DFT results

When BeMg2Zn2Te5 in R3m (-1.2% uniaxial strain along [1-100]) is calculated with DSH, the calculated Eg (direct) is 3.131 eV.
When Ba4CaS5 in I4/mmm is calculated with DFT (PBEsol), the calculated electronic band gap is 1.95 eV.
We ran DFT (r2SCAN) on InB4P2Sb3 in R3m (at 4 GPa) and found that its unit cell dimension a is 3.644 Å, its unit cell dimension c is 45.62 Å, its density ρ is 5.557 g/cm³, its mean NN distance is 2.128 Å and its mean B-site bond distance (CN = 4) is 2.192 Å.
When Cu3Sc3SiSe8 in P-4 (-1.2% biaxial strain in the (001) plane) is calculated with hybrid DFT (HSE06), the lowest zone-center optical phonon frequency (negative if imaginary) is 38.80 1/cm.
When TaTiSi in I4/mmm is calculated with DFT (r2SCAN), the average volume per atom is 15.5 A^3/atom.
Experimentally, unstrained ZnSiP2 (I-42d) has a smallest direct gap of 2.96 eV (300 K, electroreflectance). When chalcopyrite zinc silicon phosphide in I-42d (-1% biaxial strain in the (100) plane) is calculated with DD-r2SCANH, the calculated Eg (direct) is 1.916 eV.
We ran DFT-LDA on Ba2AlVO6 in Fm-3m (remark: doubtful: it includes the strain energy of another functional's geometry) and found that its formation enthalpy is -3.11 eV atom⁻¹.
We ran vdW-DF-C09 on In2AlNAs2 in P3m1 and found that its calculated electronic band gap is 0.00 eV.
When MgHgS2 in R3m (at 1 GPa) is calculated with DFT (r2SCAN), the volumetric strain is -1.614 %.
When Hf4AlSiC2 in P-6m2 (on the lattice of Ti4AlSiC2) is calculated with DFT (r2SCAN), the phonon contribution to the basal-plane electrical resistivity at room temperature is 13.95 micro-ohm cm, the phonon resistivity ρph parallel to c at room temperature is 18.99 micro-ohm cm, the electron-phonon coupling parameter is 0.279 and the conduction-electron mean free path at room temperature is 10.21 nm.
We ran DFT (r2SCAN) on Cd2SnSe2S2 in Fmm2 and found that its hole conductivity effective mass (directional harmonic mean) is 0.475 m₀, its highest Gamma-point phonon wavenumber of the calculated cell is 337.4 1/cm and its Cd2SnSe4–Cd2SnS4 mixing energy (I-42m endmembers as reference) is 1.014 meV/atom.
When Tl2Ti2O7 in C2/m is calculated with DFT (PBEsol), the compression modulus is 114 GPa.
We ran hybrid DFT (HSE06) on VMoC2 in R3m and found that its elastic stiffness c13 is 226.7 GPa, its elastic stiffness c33 is 719.9 GPa, its elastic stiffness c44 is 221.1 GPa, its νH is 0.238, its polycrystalline longitudinal sound velocity is 9.453 km s⁻¹ and its polycrystalline transverse sound velocity is 5.542 km s⁻¹.
We ran DFT (r2SCAN) on Hf3Fe2Ni in P4/mmm (+2% uniaxial strain along [100]) (remark: without LO-TO splitting) and found that its highest-frequency Γ mode without LO–TO splitting is 234 1/cm.
We ran HSE06+D3(BJ) on V4I3Br5 in Cm (remark: not the ground state) and found that its largest atomic spin magnetic moment is 2.698 μ_B.
When Ti2WNi in P4/mmm is calculated with PET-OMat-S (machine-learned potential), the compression modulus is 164 GPa.